Computed values

Task: estimate the r2SCAN meta-GGA result for Al$_2$B$_6$N$_5$P$_3$ (No. 156) (biaxially strained by -1.5% in the (0001) plane).
Answer: V/N 9.1 A^3/atom

Q: What does optPBE-vdW give for Ag$_3$SbS$_2$Se$_2$ (No. 5)?
A: The V/N is 26.1 A^3/atom.

Q: What does r²SCANh give for Al2PAs (P3m1)?
A: The V/N is 21.5 A^3/atom.

Q: What does r²SCAN+rVV10 give for HfNi$_2$Si$_2$ (No. 139)?
A: The V/N is 13.2 A^3/atom.